We ran DFT (PBEsol) on the (11-20) facet of SrAgCu (P-6m2) (8.9 Å thick film) and found that its work function is 3.30 eV.
When an Al dopant on a Sn site in Cd<sub>3</sub>SnTe<sub>4</sub> (I-42m) (1 in every 4 substituted) is calculated with r2SCAN meta-GGA, the lattice constant a is 6.703 Å, the lattice constant c is 13.24 Å, the mean distance from the doped site to its 4 nearest neighbours is 2.709 Å and the change in volume per atom is -2.030 %.
When Mo<sub>2</sub>Ir<sub>5</sub>Pt (Amm2) is calculated with revTPSS, the density of states within about 0.4 eV of the Fermi level is 0.780 states/eV per atom.
When a (100) thin film of HfWTi<sub>2</sub>O<sub>8</sub> (thickness ≈ 10 Å, indexed as {100} in the underlying tetragonal cell, S substituted for the outermost O) is calculated with r2SCAN meta-GGA, the largest spin moment on one atom is 0.748 μB.
We ran r2SCAN+D3(BJ)-ATM on an atomically thin sheet of AsSBr (P2<sub>1</sub>/m) (3-layer) and found that its electron affinity is 4.83 eV.
When the (11-20) facet of BaIrRhCu (R3m) (4.3 Å thick film) is calculated with PBEsol+DMFT, the calculated band gap is 0.00 eV.
When a Pb dopant on a Bi site in Sc<sub>4</sub>BiTe<sub>3</sub> (I4/mmm) (1 in every 4 substituted) is calculated with DFT (PBEsol), the density of states within about 0.4 eV of the Fermi level is 0.636 states/eV per atom.
We ran HSE06+D3(BJ) on VMo<sub>2</sub>TaS<sub>8</sub> (P-6m2) and found that its largest spin moment on one atom is 1.235 μB.
When a (10-10) film of Na3Ba3As2Bi (about 7 Å thick (on the ordered crystal's own axes), with Ca for the outermost Ba) is calculated with DFT (PBEsol), the electron affinity is 2.82 eV.
We ran HSEsol on RbHS (Cmcm) and found that its calculated widest gap near the Fermi level is 4.033 eV and its calculated gap between filled and empty levels is 4.033 eV.
We ran r2SCAN meta-GGA on Pt<sub>2</sub>PdAl (P4/mbm) and found that its lattice constant a is 5.369 Å and its lattice constant c is 4.106 Å.
We ran mTASK on a neutral Se antisite on the Ag site in LiAgGa<sub>2</sub>Se<sub>4</sub> (I-4) (32-atom supercell) and found that its net spin moment of the cell is 1 μB and its largest spin moment on one atom is 0.431 μB.
We ran PET-MAD-S 1.6 (machine-learned potential) on HfAgGe<sub>2</sub> (P4/nmm) and found that its elastic constant C44 is 49.66 GPa, its Poisson's ratio (Hill average) is 0.294, its longitudinal speed of sound in a polycrystal is 4.335 km/s, its transverse speed of sound in a polycrystal is 2.343 km/s and its elastic Debye temperature is 299.3 K.
When Sr<sub>2</sub>MnAsO<sub>6</sub> (I4/m) is calculated with HSE06 hybrid DFT, the calculated widest gap near the Fermi level is 1.750 eV, the calculated gap between filled and empty levels is 1.750 eV and the largest spin moment on one atom is 3.448 μB.
We ran DFT (PBEsol) on a (11-20) thin film of Ta<sub>2</sub>VC<sub>2</sub> (slab thickness of about 9 Å, indexed in the ordered cell, Ta atoms nearest the surface replaced with Nb) and found that its work function is 3.55 eV.
When a (001) thin film of Nb<sub>2</sub>Ru (~10 Å thick) is calculated with HSE06 hybrid DFT, the density of states within about 0.2 eV of the Fermi level is 1.188 states/eV per atom.
We ran r2SCAN+SOC on the (0001) facet of Ti<sub>4</sub>Nb<sub>3</sub>Pt<sub>2</sub> (P-3m1) (8.4 Å thick film) and found that its work function is 3.34 eV.
When AuAg<sub>3</sub> (C2/m) is calculated with HSE06 hybrid DFT (remark: doubtful: it includes the strain energy of another functional's geometry), the energy of formation is -0.04 eV/atom.
We ran MACE-MPA-0 (machine-learned potential) on a neutral vacant Br site in Ca<sub>3</sub>SbBr<sub>3</sub> (Pm-3m) (28-atom host supercell, chemical potentials taken from the elemental phases) and found that its defect formation energy is 3.97 eV.
We ran MACE-MPA-0 (machine-learned potential) on Ti<sub>2</sub>PtAl<sub>3</sub> (P6<sub>3</sub>/mmc) and found that its lowest optical phonon at the zone centre (negative if imaginary) is 60.18 cm⁻¹.
We ran PBEsol+SOC on an As dopant on a S site in Mg<sub>4</sub>STe<sub>3</sub> (Pmm2) (1 in every 4 substituted) and found that its net spin moment of the cell is 0.971 μB, its largest spin moment on one atom is 0.271 μB and its largest orbital moment on one atom, in size is 0.004 μB.
We ran r2SCAN meta-GGA on Ta substituting for Zr (next to 12 Zn and 4 Zr) in ScZr3Zn8 (P3m1) (1 in 9) and found that its density of states within about 0.4 eV of the Fermi level is 0.845 states/eV per atom.
We ran BEEF-vdW on Li substituting for Mn (next to 4 Co and 4 Mn) in Mn2CoAl (F-43m) (1 in 16) and found that its net spin moment of the cell is 56.07 μB and its largest spin moment on one atom is 3.303 μB.
When the (010) facet of FeCr<sub>2</sub>Se<sub>4</sub> (C2/m) (9.0 Å thick film) is calculated with HSE12, the net moment is 1.43 μB/atom.
When a neutral Sn antisite on the Ge site in a sheet of Ge<sub>2</sub>SnF<sub>8</sub> (33-atom supercell) is calculated with DFT-LDA (remark: doubtful), the ionization energy is 7.23 eV.
We ran DFT (PBEsol) on Fe2CoAl (Pmmm) and found that its lattice constant a is 2.813 Å, its lattice constant b is 3.935 Å and its lattice constant c is 4.003 Å.
When La<sub>2</sub>SeS (P4/mmm) is calculated with DFT (PBEsol), the volume is 25.9 Å³/atom.
We ran r2SCAN meta-GGA on a Zn dopant on a Co site in inverse Heusler Mn<sub>2</sub>CoGe (with 12.5% zinc) (remark: doubtful) and found that its density of states within about 0.4 eV of the Fermi level is 0.539 states/eV per atom, its spin polarisation near the Fermi level is 16.26 %, its net spin moment of the cell is 21.26 μB and its largest spin moment on one atom is 3.503 μB.
We ran HISS on Pb<sub>2</sub>SeO<sub>4</sub>F<sub>2</sub> (C2/c) and found that its mean electron mass is 1.08 m_e.
When the (100) facet of cristobalite-type GeO<sub>2</sub> (P4<sub>1</sub>2<sub>1</sub>2) (12.5 Å thick film) is calculated with r2SCAN meta-GGA, the calculated smallest direct gap is 3.946 eV. Measurements on bulk GeO2 (rutile, P42/mnm) find a band gap of 4.68 eV.
We ran r2SCAN+rVV10 on a Mn dopant on a Cu site (site 2 of 3) in AgCu<sub>5</sub> (Cmmm) (1 in every 30 substituted) and found that its density of states within about 0.4 eV of the Fermi level is 0.298 states/eV per atom, its spin polarisation near the Fermi level is -5.23 %, its net spin moment of the cell is 4.409 μB and its largest spin moment on one atom is 4.083 μB.
When CsMgTlCl<sub>6</sub> (P312) is calculated with r2SCAN+SOC (remark: doubtful: it includes the strain energy of another functional's geometry), the energy of formation is -1.64 eV/atom.